Computed values

Task: estimate the HSE06 result for the N$_{\mathrm{O}}$–Sc$_{\mathrm{Zr}}$ center in m-ZrO$_2$ (lowest-energy configuration for each charge state) (remark: not checked against measurements).
Answer: relaxation volume in charge state +1 with the Fermi level at the valence band maximum 1.4 Å³ and relaxation volume in charge state +1 with the Fermi level at the conduction band minimum 0.8 Å³

Q: What does r2SCAN give for the W$_{\mathrm{i}}$ defect in B2 Ta1 (P6/mmm) (remark: not checked against measurements; the ideal crystal is unstable in this method; it pushes an atom of B off its site)?
A: The heat of solution of W from bulk tungsten is 10.25 eV.

Task: estimate the rev-vdW-DF2 result for the band of the O-H stretch of OH bonded to Ga and Hf (one mode per cell) at the reacting site after the step Hf-O-H* + GaMe3 → Hf-O-GaMe2* + CH4 (earlier: HfCl4 binds at O-H and loses Cl as HCl, then H2O replaces the grafted group's Cl with OH, releasing HCl (three times)) on SiO$_2$(101) (α-cristobalite, 4.9 single silanols/nm²) (lateral cell size 1.6 nm²) (remark: the product may have lower forms).
Answer: d$_{avg}$ of the bonds involved in the stretching mode 0.968 angstrom

Task: estimate the r2SCAN+rVV10 with HSE06 band edges result for interstitial Ni in zinc-blende GaSb (F-43m) (in the growth that favours it most, with chemical potentials relative to the elements of -0.53 eV for Ni) (remark: an unsure finite-size correction; a lower state may be missing; the defect may not keep this charge in a larger cell; not checked against measurements).
Answer: E$_f$(q = +2, E$_F$ = E$_{VBM}$) 2.18 eV

Q: What does r2SCAN give for the Be$_{\mathrm{Al}}$–v$_{\mathrm{N}}$ center in 2H-AlN (in the q = +2 charge state) (remark: such values missed their lab check)?
A: The initial-state N 1s BE shift vs. pristine bulk (one atom, 2.1 Å from defect center) is 0.69 eV, the initial-state N 1s core-level shift (CLS) in binding energy vs. pristine bulk, mean over 2 atoms 2.2 Å from the defect centre is 0.66 eV, the initial-state N 1s core-level shift (CLS) in binding energy vs. pristine bulk, mean over 2 atoms 3.3 Å from the defect centre is 1.31 eV, the initial-state N 1s BE shift vs. pristine bulk (one atom, 4.1 Å from defect center) is 1.29 eV, the initial-state N 1s BE shift vs. pristine bulk (one atom, 4.2 Å from defect center) is 1.27 eV and the initial-state N 1s BE shift vs. pristine bulk (one atom, 5.3 Å from defect center) is 1.49 eV.

Q: What does r2SCAN give for the Bi$_{\mathrm{Ge}}$–C$_{\mathrm{Ge}}$ center in α-Ge (at the measured lattice, charge 0, C3v symmetry, local vibrational mode: the 2nd highest of 2) (remark: the cell may be too small; less sure, as it changed much with one k-point)?
A: The harm. freq. is 331 1/cm and the ω$_{harm}$ (¹²C → ¹³C at the defect's C) is 323 1/cm.

Task: estimate the r2SCAN+rVV10 result for an O atom (in C4H13HfN2O; bonded to H and Hf, and to Hf of the surface) of the adsorbed product of the step O-Hf(NMe2)3* + H2O → O-Hf(NMe2)2(OH)* + HNMe2 (earlier: Hf(NMe2)4 binds at O-H and loses NMe2 as HNMe2) on hydroxylated m-HfO$_2$(001) slab with 7.6 bridge-bonded OH per nm² of surface (at a coverage of 0.95/nm²) (remark: the product may have lower forms).
Answer: d_O-H 0.96 angstrom, d_O-Hf 2.09 angstrom, O–Hf bond length to the surface 2.21 angstrom and height above the topmost non-hydrogen atom of the adsorbate-free surface 0.9 angstrom

Task: estimate the r2SCAN result for a Zn atom (bonded to 4 O; 2.35 Å from the defect) at interstitial H (charge +1; as a hydroxyl; nearest metals Zn at 2.3 Å, Zn at 2.4 Å, Zn at 2.6 Å, In at 2.8 Å and Zn at 3.0 Å) in amorphous In-Ga-Zn oxide (In:Ga:Zn = 5:1:3) (remark: not checked against measurements; a learned potential made the glass; without the cell's charged background, about 0.2 eV higher per unit of positive charge; with the core hole its sign may differ).
Answer: initial-state Zn 1s binding energy relative to the average for zinc in the defect-free film 0.35 eV and ΔE$_B$(Zn 1s, initial state) with respect to the same site in the defect-free cell 0.15 eV

Q: What does rev-vdW-DF2 give for N* on Si-terminated CoSi$_2$(111) pre-covered with 9.9 N nm⁻² (simulation cell of 1.12 nm² in the surface plane) (remark: this method missed its lab check on clean surfaces; the surface itself rearranges; the layer rearranges into a higher form than its reference, and a lower one may exist; may include a further rebuilding of the surface)?
A: The formation energy referenced to gas-phase NH$_3$ and H$_2$ is 0.20 eV and the shift in adsorption energy vs. the clean surface (positive if weaker) is -1.04 eV.

Task: estimate the r2SCAN on HSE06 geometries result for the Ir$_{\mathrm{Ga}}$ defect in β-Ga$_2$O$_3$ (C2/m) (charge +1, spin 1/2, on the Ga site with 6 O at a mean 2.00 Å, about Cs symmetry, nucleus: O with 3 Ga at 1.91 to 2.14 Å and 1 Ir at 1.99 Å, 1.99 Å from the atom with the most spin).
Answer: quadrupolar coupling constant χ of oxygen-17 3.41 MHz and net spin within the atom's Voronoi cell 0.033 electrons

Task: estimate the HSE06 on r2SCAN geometries result for a Zn atom (neighbours O at 1.90 and 1.95 Å; nearest metal Ga at 2.82 Å; 1.78 Å from the defect) at an O vacancy with one H 3.4 Å away (charge 0; as H on metal; the missing O was bonded to 1 Ga and 3 Zn; the metals nearest to the vacant site are Zn at 1.8 Å, Ga at 1.8 Å, Zn at 2.9 Å, Zn at 3.4 Å and Zn at 3.4 Å) in amorphous In-Ga-Zn oxide (In:Ga:Zn = 1:1:2) (remark: not checked against measurements; a learned potential made the glass; the isotropic part lacks core polarization; this form is never the stable one in HSE06).
Answer: ⁶⁷Zn isotropic hf coupling 273 MHz, principal value of A(⁶⁷Zn) with the smallest magnitude 260 MHz, ⁶⁷Zn hyperfine tensor eigenvalue of second-largest magnitude 266 MHz and principal value of A(⁶⁷Zn) with the largest magnitude 293 MHz

Task: estimate the PBEsol result for the band of the scissor of AsH2 bonded to Si (one mode per cell) at the reacting site after the step AsH3(g) → AsH2* + H* (at an adatom and the nearest rest atom (bare Si and bare Si)) on clean Si(111)-2×2 with adatoms (1.5 nm² cell) (remark: not checked against measurements; the product may have lower forms; rough, from few k-points).
Answer: I$_{IR}$ per cell (in-plane, x + y) 7.2 km/mol

Q: What does r2SCAN give for an O atom (neighbours Ga at 1.84 Å (which has 3 O), In at 2.17 Å (6 O), In at 2.19 Å (6 O), Zn at 2.49 Å (5 O); 2.72 Å from the defect) at an O vacancy holding one H (charge 0; as H on metal; the missing O was bonded to 1 In, 1 Ga and 2 Zn; nearest metals Zn at 1.8 Å, Ga at 1.9 Å, Zn at 2.1 Å, In at 2.6 Å and Zn at 3.3 Å) in amorphous oxide with a metal composition of In:Ga:Zn = 4:2:3 (remark: a learned potential made the glass; it may ionize in a larger cell; this form is never the stable one in HSE06)?
A: The N$_s$↑ − N$_s$↓ in the atom's PAW sphere is 0.008 electrons and the p component of the local spin magnetization in the PAW sphere is 0.035 electrons.

Q: What does r2SCAN+rVV10//rev-vdW-DF2 give for Si$_3$H$_8$* → SiH$_3$SiH$_2$SiH$_2$* + H* on Si-terminated tetragonal WSi$_2$(112) with 14.5 preadsorbed Si atoms/nm² (simulation cell of 1.24 nm² in the surface plane) (remark: the same calculation in rev-vdW-DF2 missed its lab check on clean surfaces' barriers; the surface itself rearranges; the layer rearranges into a lower form than its reference; an adsorbed state may be short-lived; the barrier may be far too high, as the path may not begin at the reactant's lowest pose; the search may have missed a lower arrangement of the layer)?
A: The activation barrier relative to the adsorbed reactant is 0.66 eV.

Task: estimate the harmonic transition-state theory on rev-vdW-DF2 result for the reaction CH3I* → CH3* + I* on Al/Cu-terminated θ-CuAl2(101) (remark: this method missed its lab check on barriers).
Answer: lg(k$_{fwd}$/s⁻¹) at 200 °C 6.2, lg(k$_{fwd}$/s⁻¹) at 300 °C 7.2, lg(k$_{fwd}$/s⁻¹) at 400 °C 8.0, log10 of the backward rate constant in site⁻¹ s⁻¹ at 300 °C and unit coverages -7.3 and log10 of the reaction probability per incident gas molecule at 300 °C -4.0

Q: What does r2SCAN give for indium diffusion via vacancies in C2 Si1 Ti3 (P6$_3$/mmc) (Si-site substitutional–vacancy pair, vacancy also on the Si site) (remark: not checked against measurements; activation energies built on it missed their lab check)?
A: The migration energy in the (001) plane is 0.91 eV and the highest transition-state energy among the impurity hops, referenced to the ground-state impurity–vacancy complex is 0.91 eV.

Task: estimate the PBEsol result for N diffusion along the (11-22)[1-100] symmetric tilt grain boundary in hcp Ru (remark: the same calculation in r2SCAN missed its lab check).
Answer: ΔE$_{sub}$ of N relative to the most stable N state there 1.64 eV and energy of N in the interstitial position above its ground-state configuration there 0.00 eV

Q: What does r2SCAN+rVV10//rev-vdW-DF2 give for the reaction Hf(N(CH3)2)3Cp(g) + (CH3)3CNH2(g) → HfN(s) + CpH(g) + CH3C(CH2)CH3(g) + 5/2 HN(CH3)2(g) + 1/2 CH3NCH2(g) (remark: this method missed its lab check, putting depositions too far uphill)?
A: The electronic energy of reaction is 1.25 eV, the free energy of reaction, ΔG$_r$, at 200 °C and a partial pressure of 1 bar for each gas is -1.17 eV, the free energy of reaction, ΔG$_r$, at 300 °C and a partial pressure of 1 bar for each gas is -1.62 eV and the free energy of reaction, ΔG$_r$, at 400 °C and a partial pressure of 1 bar for each gas is -2.07 eV.

Task: estimate the r2SCAN with semicore states result for an O atom (bonded to 2 In and 2 Ga at 1.90 to 2.46 Å) in amorphous oxide with a metal composition of In:Ga:Zn = 1:4:1 (melt-quench model no. 5, without defects) (remark: such values missed their lab check; a learned potential made the glass).
Answer: C_Q (e²qQ/h) of ¹⁷O 2.19 MHz

Q: What does r2SCAN+rVV10 give for a cluster of 2 platinum atoms on a bare (10$\bar{1}$0)-oriented wurtzite ZnO substrate (lowest-energy structure found, unreacted with the surface) (remark: this method missed its lab check; the intact adatom is only metastable)?
A: The E$_b$/n relative to isolated adatoms (positive = attractive) is 0.62 eV and the detachment energy of one atom to an isolated adatom is 1.24 eV.

Task: estimate the r2SCAN result for SiGe (F-43m) with N on 0.926% of the Ge sites (2.2×10²⁰ cm⁻³) (ordered alloy, periodic array of neutral dopants, at the undoped r2SCAN lattice, site symmetry 3m, no spin-orbit coupling) (remark: not checked against measurements).
Answer: zone-folding-corrected conduction-band group velocity relative to the undoped band's, at the Fermi level that one electron per dopant would give 0.89, unfolded conduction band (CB) weight at the Fermi level for an electron density equal to the dopant density 86 %, N-derived fraction of the conduction band (CB) at the nominal Fermi level for one electron per impurity 0.4 % and site-projected conduction-band weight (replaced atom, before doping, at the level reached with one electron per dopant) 0.5 %

Task: estimate the rev-vdW-DF2 result for CH$_3$NC(CH$_3$)NCH$_2$ on the (111) surface of copper (remark: this method missed its lab check on binding energies).
Answer: adsorption free energy in the harmonic approximation at 200 °C and 10 Pa -0.12 eV, adsorption free energy in the harmonic approximation at 300 °C and 10 Pa 0.17 eV and adsorption free energy in the harmonic approximation at 400 °C and 10 Pa 0.46 eV

Q: What does LDA give for (Li, Zr)-codoped w-GaN with Li on 12.5% and Zr on 25% of cation sites (zero external stress, single Ga$_{30}$Zr$_{12}$Li$_6$N$_{48}$ SQS cell, lowest-lying free (unconstrained) switching path found, 48-f.u. cell) (remark: not checked against measurements)?
A: The polarization switching barrier is 64.1 meV per formula unit.

Q: What does PBE0-D3(BJ)//ωB97X-D3(BJ) give for the gas-phase ion-pair formation e⁻ + SiCl3(hmds) → SiCl2(hmds)⁺ (rearranged) + Cl⁻ + e⁻ (hmds: bis(trimethylsilyl)amido) (remark: not checked against measurements)?
A: The thermochemical reaction threshold ΔE(0 K) is 6.52 eV.

Q: What does rev-vdW-DF2 give for Al(CH3)2 adsorbed on Al-terminated RuAl(100) precovered with 1.9 chd per nm² (1.61 nm² cell, chd: 1,3-cyclohexadiene) (remark: the program warned about an electronic state)?
A: The net Bader charge of the adsorbate is 0.46 e, the change in work function due to adsorption is -0.07 eV and the highest harmonic wavenumber of the adsorbate is 2989 1/cm.

Q: What does r2SCAN give for F at the Σ11 (113)[1-10] symmetric tilt grain boundary in fcc Al (most stable interstitial site, one solute atom per 0.93 nm²) (remark: this method missed its lab check)?
A: The segregation energy from its most stable form, off the lattice sites beside an empty Al site, in bulk Al (negative if bound) is -0.25 eV.

Q: What does r2SCAN ΔSCF on r2SCAN+rVV10 geometries give for a Cl atom (in Cl4Ta; bonded to Ta) of reacted TaCl5 (split into Cl4Ta (on Ir and O) and Cl (on Ir)) on Ir(111), with a quarter layer of O in fcc hollows (2×2) (coverage 0.98 per nm²) (remark: not checked against measurements; other products may be lower)?
A: The ΔE$_B$(Cl 2p3/2) + Φ(adsorbate-free surface), relative to the average over 5 Cl bonded to Ta in gaseous TaCl$_5$ is -2.35 eV, the initial-state part of the Cl 2p3/2 shift (relative to Cl bonded to Ta in gaseous TaCl5, a mean over 5 such atoms, after adding the adsorbate-free surface's work function) is -0.53 eV and the final-state (screening) part of the Cl 2p3/2 shift (relative to Cl bonded to Ta in gaseous TaCl5, a mean over 5 such atoms, after adding the adsorbate-free surface's work function) is -1.82 eV.

Q: What does PBEsol on r2SCAN geometries give for calcium diffusion via vacancies in W (Im$\bar{3}$m) (W-site substitutional–vacancy pair, vacancy also on the W site) (remark: not checked against measurements)?
A: The activation energy for migration in three dimensions is 1.93 eV, the highest transition-state energy among the impurity hops, referenced to the ground-state impurity–vacancy complex is 0.39 eV and the impurity–vacancy binding energy (positive if attractive) is 0.49 eV.

Task: estimate the HSE06 on r2SCAN geometries result for a Zn atom (bonded to 4 O; to 5 O without the defect; 3.30 Å from the defect) at interstitial H (charge -1; as H on metal; nearest metals In at 1.9 Å, In at 2.0 Å, In at 2.2 Å, In at 3.0 Å and Zn at 3.3 Å) in amorphous InZnO_x (In/Zn = 2/1) (remark: such values missed their lab check; a learned potential made the glass; usually not the lowest form at this charge; includes a lasting rearrangement of the glass).
Answer: ⁶⁷Zn C_Q 18.4 MHz

Task: estimate the r2SCAN result for the Hf$_{\mathrm{La}}$–H$_{\mathrm{i}}$ center in hexagonal La$_2$O$_3$ (+2 charge state, on the oxygen site with 4 lanthanum neighbors between 2.37 and 2.45 Å) (remark: such values missed their lab check).
Answer: initial-state O 1s BE shift vs. pristine bulk (one atom, 0.5 Å from defect center) 0.85 eV, initial-state O 1s BE shift vs. pristine bulk (one atom, 2.5 Å from defect center) 1.46 eV, initial-state O 1s core-level shift (CLS) in binding energy vs. pristine bulk, mean over 2 atoms 2.7 Å from the defect centre 0.57 eV, initial-state O 1s BE shift vs. pristine bulk (one atom, 3.1 Å from defect center) -0.04 eV, initial-state O 1s BE shift vs. pristine bulk (one atom, 3.2 Å from defect center) 0.51 eV and initial-state O 1s BE shift vs. pristine bulk (one atom, 3.3 Å from defect center) 0.54 eV

Task: estimate the r2SCAN result for an O atom (bonded to 2 In and 1 Ga; 3.73 Å from the defect) at interstitial H (charge +1; as a hydroxyl; nearest metals In at 2.7 Å, In at 2.7 Å, In at 2.8 Å, In at 2.9 Å and In at 3.0 Å) in amorphous InGaO_x (In/Ga = 3/1) (remark: not checked against measurements; a learned potential made the glass; includes a lasting rearrangement of the glass; without the cell's charged background, about 0.2 eV higher per unit of positive charge; with the core hole its sign may differ).
Answer: initial-state O 1s binding energy relative to the average for oxygen in the defect-free film -0.32 eV and ΔE$_B$(O 1s, initial state) with respect to the same site in the defect-free cell 0.15 eV

Task: estimate the rev-vdW-DF2 on r2SCAN+rVV10 geometries result for the reaction Sn-O + NH3 → Sn-NH2 + H-O of one molecule with one Sn-O bond in non-crystalline SnO$_2$ (bond selected as typical, Sn–O distance 2.06 Å, first shell of 5 O for the attacked Sn and 3 Sn for the leaving O, Sn–O–Sn angles involving the bond 119°, 131°) (remark: the same calculation in r2SCAN+rVV10 missed its lab check on reaction energies; a learned potential made the glass; other bonds change too; the search is unsure in glasses with a metal).
Answer: reaction energy relative to the gas-phase molecule and the pristine glass (negative = exothermic) 2.12 eV